First-principles data

When the (001) face of magnesium metavanadate (C2/c) (10.8 Å thick film) is calculated with OFR2, the electron affinity is 5.21 eV.
When selenium substituting for sulfur (Se_S) (8-fold site) in cerium disulfide (P4/nmm) (1/16 substitution) is calculated with HSE, the largest atomic spin magnetic moment is 0.914 Bohr magnetons.
When Hf₄Zr₃Ti₃Rh₂ (R3̄m) is calculated with WC, the calculated band gap Eg is 0.00 eV.
When CdZn₃S₃Te (Cm) is calculated with GGA-PBEsol, the lowest zone-centre optic mode frequency (negative when imaginary) is 25.73 cm^-1.
When VMnFeAl (F4̄3m) is calculated with GGA-PBEsol (remark: without LO-TO splitting), the ω_max(Γ) is 386 cm^-1.
When the (112̄0) face of BaRh₂Zn (R3̄m) (6.6 Å thick film) is calculated with HSE, the electronic density of states near the Fermi level (within about 0.2 eV) is 0.327 states/eV per atom.
We ran r²SCAN on a neutral antimony vacancy (V_Sb) (site 2 of 4) in InGa₅Sb₆ (R3) (24-atom host supercell, chemical potentials taken from the elemental phases) and found that its ΔEf is 3.29 eV.
We ran r²SCAN on a neutral platinum vacancy (V_Pt) (site 4 of 4) in HfPt₉Zn₂ (P4/mmm) (24-atom host supercell, chemical potentials taken from the elemental phases) and found that its ΔEf is 1.65 eV.
We ran N12 on Sb substituting for Te in Ca4BiTe2Br (I4/mmm) (1 in 10) (remark: doubtful: it includes the strain energy of another functional's geometry) and found that its substitution energy E_sub is 1.93 eV.
We ran GGA-PBEsol on a neutral palladium vacancy (V_Pd) (next to 2 Fe and 10 Pd) in FePd₇ (Fm3̄m) (simulation box of 32 atoms) and found that its electronic density of states near the Fermi level (within about 0.4 eV) is 1.233 states/eV per atom, its spin polarization P close to the Fermi level is -29.39 %, its net spin magnetic moment per cell is 22.27 Bohr magnetons and its largest atomic spin magnetic moment is 3.408 Bohr magnetons.
We ran r²SCAN on arsenic substituting for tellurium (As_Te) in Cd₇S₃Se₂Te₂ (Imm2) (1/4 substitution) (remark: doubtful) and found that its substitution energy E_sub is 1.51 eV.
When the (101̄0) face of Hf₂TlC (P6₃/mmc) (8.6 Å thick film) is calculated with r²SCAN, the calculated band gap Eg is 0.00 eV.
We ran MACE-MPA-0 (machine-learned potential) on a neutral tantalum vacancy (V_Ta) (next to 3 C and 3 N) in Ta₂CN (P3̄m1) (32-atom host supercell, chemical potentials taken from the elemental phases) and found that its ΔEf is 2.68 eV.
We ran PET-OMAD-S (machine-learned potential) on selenium substituting for sulfur (Se_S) (site 3 of 6) in Sn₂S₃Te (P3m1) (1/18 substitution) (remark: doubtful: it includes the strain energy of another functional's geometry) and found that its substitution energy E_sub is 0.13 eV.
When Cs2RbKCd4Sb4 (C2/m) is calculated with GGA-PBEsol, the average distance from K to its 12 nearest neighbors is 3.815 Å and the average distance from Rb to its 12 nearest neighbors is 3.823 Å.
When Zr₂VMo₂Ir (Cmcm) is calculated with vdW-DF-C09 (remark: doubtful: it includes the strain energy of another functional's geometry), the formation energy from the elements is -0.39 eV per atom.
We ran r²SCAN on a neutral native niobium interstitial (Nbᵢ) in TaNbC₂ (P6̄m2) (32-atom host supercell, chemical potentials taken from the elemental phases) (remark: doubtful) and found that its ΔEf is 4.69 eV.
When ScInSi₂O₇ (Imma) is calculated with r²SCAN, the direction-averaged hole mass mh (harmonic mean) is 1.138 mₑ, the Hill shear modulus is 133.9 GPa, the E_VRH is 343.7 GPa, the polycrystalline Poisson's ratio ν (Hill average) is 0.283, the longitudinal wave speed cL in a polycrystal is 9.155 km/s and the aggregate shear-wave velocity VS is 5.034 km/s.
We ran r²SCAN+rVV10 on V₂Ni₉Ge (P4/mmm) and found that its electronic density of states near the Fermi level (within about 0.4 eV) is 0.856 states/eV per atom, its spin polarization P close to the Fermi level is 39.62 % and its largest atomic spin magnetic moment is 0.661 Bohr magnetons.
We ran HSE on the (100) face of CdSn₄Se₅ (I4/m) (18.6 Å thick film) and found that its VBM depth below vacuum is 4.53 eV.
When Ca2MgPt4Al3 (P-4m2) is calculated with vdW-DF2, the electronic density of states near the Fermi level (within about 0.4 eV) is 0.455 states/eV per atom.
When In₅Ga₃P₄As₄ (P3m1) is calculated with r²SCAN (remark: doubtful: the cell may not be fully relaxed), the unit-cell parameter a is 4.123 Å and the cell parameter along the c axis is 27.19 Å.
We ran HSE on a neutral Ru-on-Al antisite (next to 10 Al and 1 Ru) in RuNiAl12 (Amm2) (42-atom cell, from the pure elements) (remark: doubtful: it includes the strain energy of another functional's geometry) and found that its ΔEf is -2.23 eV.
We ran GGA-PBEsol on Hf₂CoNi₆ (C2/m) and found that its lowest zone-centre optic mode frequency (negative when imaginary) is 92.29 cm^-1.